Formula & Space group & Case & Functional & Work function [eV] \\
\hline
Fe$_4$Co (0 0 1) surface & I4/mmm & 14.1 Å slab & r2SCAN+rVV10 & 3.9 \\